Simulation summary

gaseous HfF4(CO)⁺ (doublet, in loosely held pieces, cation of: carbonyltetrafluorohafnium) was studied in ωB97X-D3(BJ) (remark: DFT may falsely share the charge between the ion's pieces), where its Hirshfeld charge on the Hf atom equals 1.23 e, its least positive Hirshfeld charge on one F atom equals -0.21 e, its most positive Hirshfeld charge on one F atom equals -0.03 e, its Hirshfeld spin population on the Hf atom equals 0.02, its lowest Hirshfeld spin population on one F atom equals 0.00 and its highest Hirshfeld spin population on one F atom equals 0.23. Within ωB97M-V/SMD//B3LYP-D4 with 12 explicit outer waters, the dissociation of [Cu(C2H3O2)(H2O)5]⁺ into [Cu(C2H3O2)(OH)(H2O)3], H2O and H⁺ in water (ligand, in any protonation state: acetate) (remark: this method missed its lab check; the method's mean absolute error on like measurements is 1.6 log units) is found to have a pKa at 25 °C of 7.2 and a standard Gibbs energy of reaction at 25 °C of 41.1 kJ/mol. a free pair of neutral argon and potassium atoms (lowest state found, referenced to the free atoms) was studied in scalar-relativistic ωB97M-V (remark: not checked against measurements), where its interaction energy (2.8 Å apart) equals 0.260 eV, its interaction energy (3 Å apart) equals 0.151 eV, its interaction energy (3.25 Å apart) equals 0.089 eV and its interaction energy (3.5 Å apart) equals 0.059 eV. O_Se–V_W in 2H-WSe2 (2H polytype, at the measured lattice, charge -2, atom: W with 1 O at 1.95 Å and 5 Se at 2.49 to 2.57 Å, 2.0 Å from the defect) was studied in r2SCAN meta-GGA (remark: the ground state's spin is unsure), where its Bader charge of W (ground state) equals 1.47 e. Within harmonic transition-state theory on optB88-vdW//rev-vdW-DF2, AlH2I* → AlHI* + H* on Al/Rh-terminated RhAl(110) (remark: the same calculation in rev-vdW-DF2 missed its lab check on barriers) is found to have a log10 of the reaction probability per collision from the gas (300 °C) of 0.0. Within DD-r2SCAN, W_Ga in monoclinic Ga2O3 (Ga site surrounded by 6 O atoms averaging 2.00 Å away, m_tot(q = +1) = 2 μB, m_tot(q = 0) = 3 μB) is found to have a mass-weighted displacement ΔQ between the charge states (+1/0) of 1.50 amu^½ Å and a largest displacement of an atom between the charge states (+1/0) of 0.11 Å. Within RPBE on rescaled rev-vdW-DF2 geometries, Si in place of one Ru atom in the top plane of the stepped Ru(10-15) surface (remark: the same calculation in rev-vdW-DF2 missed its lab check on pure metals) is found to have a substitution energy (Si taken from solid Si, Ru returned to solid Ru) of -1.99 eV and a segregation energy (from the like site 3.9 Å deep, negative if this site is favored) of -1.54 eV. an anatase cell of 16 TiO2 units with 1 Sr and 2 Ta occupying Ti positions (most stable of the configurations tested, unstressed, C2 space group, axes in the ideal anatase setting with a ≤ b) was studied in DFT (PBEsol) (remark: the same calculation in PBEsol on the r2SCAN+rVV10 structure missed its lab check), where its optical permittivity along a equals 6.22, its optical permittivity along b equals 6.22 and its optical permittivity along c equals 5.66. the gas-phase dissociative electron attachment e⁻ + BCl3(SMe2) → BCl2(SMe2)⁻ (as loosely held pieces) + Cl was studied in PBE0-D3(BJ)//ωB97X-D3(BJ) (remark: not checked against measurements), where its thermochemical threshold energy at 0 K equals 3.78 eV. dissociation of adsorbed CHCHCHCHCHCH2CHC into CHCHCHCHCHCHCHC* and H* on Al-terminated θ-CuAl2(001) was studied in harmonic transition-state theory on rev-vdW-DF2 (remark: this method missed its lab check on barriers), where its log10 of the forward rate constant in s⁻¹ (200 °C) equals 4.0, its log10 of the forward rate constant in s⁻¹ (300 °C) equals 5.7, its log10 of the forward rate constant in s⁻¹ (400 °C) equals 6.9 and its log10 of the backward rate constant in s⁻¹ (300 °C, per site at unit coverages) equals 6.1. Within DFT-LDA, perovskite-phase BaTiO3 (R3m phase, (001) film, biaxial strain of 0%, a ≤ b in pseudocubic notation) (remark: not checked against measurements; the cell is polar, so this may be a frozen ferroelectric's response) is found to have an ionic polarization from formal charges of 17.6 μC/cm². The recoil ejection of CH3 from the surface of α-cristobalite SiO2(101) with 4.9 OCH3 per nm² (CH3 launched as a whole with 6.186 eV along the outward normal, its C having 1 bond to surface O and lying 1.02 Å below the outermost atom, 1.63 nm² surface cell, T = 0 K, single trajectory) was studied in r2SCAN molecular dynamics, where its magnetic moment within the CH3's atomic spheres (at 6.09 fs) equals 0.00 μB, its magnetic moment within the CH3's atomic spheres (at 13.88 fs) equals 0.00 μB, its magnetic moment within the CH3's atomic spheres (at 23.36 fs) equals 0.00 μB, its magnetic moment within the CH3's atomic spheres (at 38.75 fs) equals 0.26 μB, its magnetic moment within the CH3's atomic spheres (at 65.75 fs) equals 0.40 μB and its magnetic moment within the CH3's atomic spheres (at 109.25 fs) equals 0.43 μB. Ruddlesden-Popper Sr4Ti3O10 with 1 La for Sr and 1 Al for Ti in 2 formula units (lowest arrangement found, stress-free, space group C2, the ideal Ruddlesden-Popper cell's axes a ≤ b, single domain at 0 K and fixed strain) was studied in r2SCAN+rVV10 with PBEsol's Born charges and ε∞ (remark: this method missed its lab check; the soft mode is very sensitive to the pseudopotentials), where its permittivity between fields of ±1 MV/cm (along a) equals 103, its polarization induced by 1 MV/cm (along a) equals 9.00 μC/cm² and its energy density stored at 1 MV/cm (along a) equals 3.82 J/cm³. Within r2SCAN+rVV10, a free-standing (100) film of 6 cation layers cut from monoclinic (P21/c) Hf0.5Zr0.5O2 (Hf and Zr in alternate planes, with 2 × (O replaced by NH) on each face per 27 Å² cell) (remark: not checked against measurements) is found to have a surface stress along the cell's 5.21 Å edge (positive if tensile) of -0.72 N/m, a surface stress perpendicular to the cell's 5.21 Å edge (positive if tensile) of -1.49 N/m and a magnitude of the shear surface stress along the cell's 5.21 Å edge of 0.00 N/m. The reaction P-O + H2O → P-OH + H-O of one molecule with one P-O bond in phosphosilicate glass (PSG) with P:Si = 1:8 (Si32P4O74 model) (one representative 1.57 Å P–O bond in a 132° P–O–Si linkage, with 4 O ligands on the attacked P and 1 P and 1 Si on the leaving O) was studied in r2SCAN+rVV10 (remark: this method missed its lab check on reaction energies; the glass is a bond-switching model), where its free energy of reaction (each gas at 1 bar, 25 °C) equals 0.51 eV, its free energy of reaction (each gas at 1 bar, 400 °C) equals 1.12 eV and its free energy of reaction (each gas at 1 bar, 900 °C) equals 1.88 eV. Within B3LYP-D4/C-PCM, the third transition state in the aqueous oxidation of the Si-Si bond of SiH2(OH)-SiH3 (a cluster model of silicon) by H2O2 (3 further explicit waters, etchant at 1 mol/L, multistep oxidation; at this point: Si-O forms, Si-Si breaks, O-O breaks and H transfer) is found to have a Si-Si distance (bond to the leaving group) of 2.461 Å and a magnitude of the imaginary frequency of 446 cm-1. Within DFT (PBEsol), rutile-structured TiO2 with Al-for-Ti and F-for-O substitutions (1 and 1, respectively, per 8-f.u. supercell) (most stable configuration found, pseudomorphic (110) film on IrO2, Cm symmetry, parent rutile axes a ≤ b, monodomain, 0 K, fixed strain) (remark: the same calculation in r2SCAN+rVV10 missed its lab check; the cell is polar, so this may be a frozen ferroelectric's response; undoped rutile TiO2 comes out much too soft) is found to have a permittivity between fields of ±1 MV/cm (normal to the film) of 89.5, a polarization induced by 1 MV/cm (normal to the film, in the stiffer sense) of 7.68 μC/cm² and an energy density stored at 1 MV/cm (normal to the film, in the stiffer sense) of 3.73 J/cm³. An O atom (bonded to 1 In and 2 Ga at 1.84 to 2.24 Å) in amorphous In-Ga-Zn oxide (In:Ga:Zn = 1:2:1) (defect-free, quenched sample 3) was studied in r2SCAN with semicore states (remark: such values missed their lab check; a learned potential made the glass), where its quadrupole coupling C_Q of ¹⁷O equals 5.54 MHz. The reaction SiH3* + H* → SiH2* + H2(g) (elimination from an adsorbed fragment; the group's H leaves with the other site's H) at two bonded surface atoms (Ga-H and N-SiH3) on otherwise uncovered (10-10) surface of GaN (in-plane supercell area 1.32 nm²) was studied in transition-state theory on RPBE//r2SCAN+rVV10 (remark: not checked against measurements; the products lie above the transition state), where its log10 of the rate constant of crossing the barrier in s⁻¹ (700 °C) equals 3.6, its log10 of the rate constant of crossing the barrier in s⁻¹ (900 °C) equals 5.3 and its log10 of the rate constant of crossing the barrier in s⁻¹ (1100 °C) equals 6.5. Within r2SCAN-D4//ωB97X-D3(BJ), the reaction IrF(CO)2(g) + e⁻ → Ir(CO)2⁺(g) + F(g) + 2e⁻ (remark: not checked against measurements; a ground state's spin is unsure) is found to have a thermochemical threshold energy at 0 K of 13.50 eV. TiF2(H2O)4⁺ (aq) (doublet state, octahedral geometry) was studied in B3LYP-D4/C-PCM with no outer waters, where its highest harmonic wavenumber equals 3818 cm-1. Within harmonic transition-state theory on optB88-vdW//rev-vdW-DF2, the reaction Ir(cod)(Cp)* + H* → Ir(cod)* + CpH* on Ir(211) (cod: 1,5-cyclooctadiene) (remark: the same calculation in rev-vdW-DF2 missed its lab check on barriers; the path may rise further; only an estimate, as no saddle converged) is found to have a log10 of the forward rate constant in s⁻¹ (200 °C, per site at unit coverages) of 0.9, a log10 of the forward rate constant in s⁻¹ (300 °C, per site at unit coverages) of 3.0, a log10 of the forward rate constant in s⁻¹ (400 °C, per site at unit coverages) of 4.4 and a log10 of the backward rate constant in s⁻¹ (300 °C, per site at unit coverages) of -25.0. Ru_4 on bare β-Mo2N-type tetragonal W2N(001) (adsorption only, no surface reaction) was studied in r2SCAN+rVV10 (remark: this method missed its lab check; rests on an intact structure that is metastable against reacting with the surface; the slab's magnetism may be an artefact; the surface is metastable, as it has a lower form), where its energy of the heaped or upright form less the flat-lying form equals 0.91 eV. gaseous Nb(NH2)2 (name: diamidoniobium) was studied in PBE0-D3(BJ)//ωB97X-D3(BJ) (remark: the doublet is spin-contaminated, so the true gap may differ much), where its electronic energy of the doublet relative to the quartet equals 0.41 eV.